First-principles data

crystal & symmetry & functional & result \\
\hline
AlTeBr & C2/m, no. 12 & r2SCAN+rVV10 & EFG tensor eigenvalue V_zz for Al -1.43 ×10²¹ V/m²; η of the EFG at Al 0.00; absolute value of eQV_zz/h at the aluminum nucleus 5.06 MHz; highest NQR transition frequency for Al 1.52 MHz; EFG tensor eigenvalue V_zz for Te 8.43 ×10²¹ V/m²; η of the EFG at Te 0.67 \\
C22H28Br2N4O2PtS2 & P-1 & r2SCAN+rVV10 & EFG tensor eigenvalue V_zz for O -15.3 ×10²¹ V/m²; η of the EFG at O 0.11; absolute value of eQV_zz/h at the oxygen nucleus 9.47 MHz; highest NQR transition frequency for O 2.83 MHz; EFG tensor eigenvalue V_zz for S 18.6 ×10²¹ V/m²; η of the EFG at S 0.29 \\
ScHf3C4 & P2/c & DFT (r2SCAN) & EFG tensor eigenvalue V_zz for Sc 0.18 ×10²¹ V/m²; η of the EFG at Sc 0.13; absolute value of eQV_zz/h at the scandium nucleus 0.945 MHz; highest NQR transition frequency for Sc 0.202 MHz \\
Na2YIO6 & P21/c, no. 14 & DFT (r2SCAN) & EFG tensor eigenvalue V_zz for Na -0.68 ×10²¹ V/m²; η of the EFG at Na 0.18; absolute value of eQV_zz/h at the sodium nucleus 1.71 MHz; highest NQR transition frequency for Na 0.862 MHz; EFG tensor eigenvalue V_zz for Y 1.85 ×10²¹ V/m²; η of the EFG at Y 0.90 \\
ordered Mg0.5Zn0.5Ag & P4/mmm, no. 123 & DFT (r2SCAN) & EFG tensor eigenvalue V_zz for Mg -0.30 ×10²¹ V/m²; η of the EFG at Mg 0.00; absolute value of eQV_zz/h at the magnesium nucleus 1.43 MHz; highest NQR transition frequency for Mg 0.430 MHz; EFG tensor eigenvalue V_zz for Ag 2.31 ×10²¹ V/m²; η of the EFG at Ag 0.97 \\
CuPdO2 & Pmna, no. 53 & r2SCAN+U & EFG tensor eigenvalue V_zz for Cu -8.24 ×10²¹ V/m²; η of the EFG at Cu 0.18; absolute value of eQV_zz/h at the copper nucleus 43.8 MHz; highest NQR transition frequency for Cu 22.0 MHz; EFG tensor eigenvalue V_zz for O 2.90 ×10²¹ V/m²; η of the EFG at O 0.48 \\
TlZn(SO4)Cl & P21/c & DFT (r2SCAN) & EFG tensor eigenvalue V_zz for Tl 5.24 ×10²¹ V/m²; η of the EFG at Tl 0.56; EFG tensor eigenvalue V_zz for Zn -2.65 ×10²¹ V/m²; η of the EFG at Zn 0.90; absolute value of eQV_zz/h at the zinc nucleus 7.81 MHz; highest NQR transition frequency for Zn 2.10 MHz \\
Sr2PdGa10 & I4/mmm, no. 139 & DFT (r2SCAN) & EFG tensor eigenvalue V_zz for Sr 1.99 ×10²¹ V/m²; η of the EFG at Sr 0.00; absolute value of eQV_zz/h at the strontium nucleus 14.7 MHz; highest NQR transition frequency for Sr 2.45 MHz; EFG tensor eigenvalue V_zz for Pd 0.87 ×10²¹ V/m²; η of the EFG at Pd 0.00 \\
Au6SiBi2 & Fm-3m, no. 225 & DFT (r2SCAN) & EFG tensor eigenvalue V_zz for Si 0.00 ×10²¹ V/m²; EFG tensor eigenvalue V_zz for Bi 0.00 ×10²¹ V/m² \\
CrRh4 & I4/mmm, no. 139 & DFT (r2SCAN) & EFG tensor eigenvalue V_zz for Cr -1.26 ×10²¹ V/m²; η of the EFG at Cr 0.18; absolute value of eQV_zz/h at the chromium nucleus 4.56 MHz; highest NQR transition frequency for Cr 2.29 MHz \\
KDyP4O12 & C2/c, no. 15 & DFT (r2SCAN) & EFG tensor eigenvalue V_zz for K -1.45 ×10²¹ V/m²; η of the EFG at K 0.34; absolute value of eQV_zz/h at the potassium nucleus 2.11 MHz; highest NQR transition frequency for K 1.08 MHz \\
Fr4HgP2 & R-3m, no. 166 & r2SCAN+rVV10 & EFG tensor eigenvalue V_zz for P 5.30 ×10²¹ V/m²; η of the EFG at P 0.00 \\
C6H34B20N2O2 & P-1, no. 2 & r2SCAN+rVV10 & EFG tensor eigenvalue V_zz for O -16.4 ×10²¹ V/m²; η of the EFG at O 0.12; absolute value of eQV_zz/h at the oxygen nucleus 10.1 MHz; highest NQR transition frequency for O 3.03 MHz; EFG tensor eigenvalue V_zz for N -1.36 ×10²¹ V/m²; η of the EFG at N 0.80 \\
C15H11BrF3NO2S & P21, no. 4 & r2SCAN+rVV10 & EFG tensor eigenvalue V_zz for N -13.5 ×10²¹ V/m²; η of the EFG at N 0.69; absolute value of eQV_zz/h at the nitrogen nucleus 6.65 MHz; highest NQR transition frequency for N 6.13 MHz; EFG tensor eigenvalue V_zz for S 17.1 ×10²¹ V/m²; η of the EFG at S 0.58 \\
K3Ce3TiS8 & R-3m & r2SCAN+rVV10 & EFG tensor eigenvalue V_zz for K -1.91 ×10²¹ V/m²; η of the EFG at K 0.22; absolute value of eQV_zz/h at the potassium nucleus 2.79 MHz; highest NQR transition frequency for K 1.41 MHz; EFG tensor eigenvalue V_zz for Ti -0.71 ×10²¹ V/m²; η of the EFG at Ti 0.00 \\
C2H2ClN3 & Pca21, no. 29 & r2SCAN+rVV10 & EFG tensor eigenvalue V_zz for Cl 37.0 ×10²¹ V/m²; η of the EFG at Cl 0.08; absolute value of eQV_zz/h at the chlorine nucleus 73.0 MHz; highest NQR transition frequency for Cl 36.6 MHz \\